Formula  Case  Functional  Result
homogeneous gas-phase protolytic reaction between BCl2OCH3 and CH3OH producing BCl(OCH3)2 and HCl  -  ωB97X-D3(BJ)  r_B–O (new bond in product 1) 1.35 Å; MBO(B–O) for the new bond in the first product 1.40; Hirshfeld partial charge on the B atom of the first product 0.26 e; new H–Cl bond length in the second product 1.28 Å; BO_Mayer(H–Cl) of the new bond in product 2 0.99
reactant complex of the gas-phase ligand exchange Cu(dmap)2 + BCl3 → Cu(dmap)Cl + BCl2OCH(CH2N(CH3)2)(CH3)  doublet; dmap: 1-dimethylamino-2-propoxide  ωB97X-D3(BJ)  B-O internuclear distance for the bond formed in going from reactants to products 1.47 Å; Mayer bond order of the new B–O bond made by the reaction 0.82
the second transition state in the aqueous cleavage of the B-O bond of [B(OH)3-OSiH3]⁻ (a cluster model of borosilicate glass) by HF  3 further explicit waters, etchant at 1 mol/L, dissociative path; at this point: B-F forms  B3LYP-D4/C-PCM  B–O distance to the leaving group 3.582 Å; magnitude of the imaginary wavenumber 232 cm⁻¹; forming B–F bond distance 1.894 Å; ∠(incoming group···central atom–leaving group) 42 deg